Crystal; Symmetry; Functional; Result
Y-Al compound YAl2; P6_3/mmc; r²SCAN; "unscreened Drude plasma energy 2.88 eV; smallest principal Drude plasma energy ħω_p 1.97 eV; lowest plasmon energy 14.40 eV; absorptance averaged over the solar spectrum in the opaque limit 41 %; visible transmittance T_vis at a film thickness of 10 nm 15 %; width of the photon-energy range with hyperbolic dispersion 0.00 eV"
yttrium scandium boride YScB12; P4/mmm; r²SCAN; "average volume of yttrium atoms by Bader partitioning 15.0 Å³; average volume of scandium atoms by Bader partitioning 12.6 Å³; average volume of boron atoms by Bader partitioning 9.0 Å³"